Q: What does r2SCAN+rVV10 give for a single Al adatom on Cu(111) under 1.5% of biaxial tension (remark: this method missed its lab check on metal adatoms)?
A: The energy change on adsorbing an isolated atom on the surface (negative if bound) is -3.361 eV.